DFT results

With r2SCAN ΔSCF on r2SCAN+rVV10 geometries, we obtain for a C atom (in C2H4O2; bonded to 2 O and C, and to C of the surface) of reacted acetic acid (turned into C3H7O2 (with CH3 from the slab, on Si)) on amorphous SiO2 with 2.1 OSiMe3 and 2.1 OH per nm² (coverage 0.69 per nm²) (remark: its lab check passed, but had no case like this; one small patch, and a learned potential made the glass; the surface is metastable, as it has a lower form; other products may be lower) a C 1s binding energy (referenced to the vacuum level of the adsorbate-free surface, calibrated to one measured line) of 292.72 eV.